Tl8S3Cl2 (C2/m), (22-1) face by r²SCAN+rVV10 (remark: perhaps lowered by a distortion) -> surface energy 0.30 J m⁻²